formula, symmetry, case, functional, remark, result
CrPdAs(10-10) surface, P-62m, 16.8 Å thick film, PBEsol, -, mean nearest-neighbour distance 2.455 Å; film thickness measured between the outermost atomic centers 15.03 Å; min. internuclear distance 2.377 Å
Ta2WMn(110) surface, P4/mmm, 6.6 Å thick film, PBEsol, -, surface energy 3.21 J/m²
ordered In0.5Ga0.5S, P6_3mc, -, PET-OMAD-S+D3(BJ) (machine-learned potential), without LO-TO splitting, highest phonon wavenumber at q = 0 (without LO–TO splitting) 334 cm⁻¹
TaMn4Al3(110) surface, P4/mmm, 8.5 Å thick film, r2SCAN+rVV10, -, net spin moment 1.48 μB/atom